First-principles data

[HISS] oxygen vacancy near the interface between nitrided SiO2 and the polar faces of 4H-SiC, defect 5.5 Å deep in amorphous SiO2 from interface no. 1, nitridated SiO2 on the Si face of (0001) 4H-SiC, at a site bound to 2 Si (remark: one site in one model; not converged with the cell's size; the same calculation in HSE06 missed its lab check): Fermi level above the 4H-SiC VBM at which charge states +2 and 0 have equal formation energy = 0.56 eV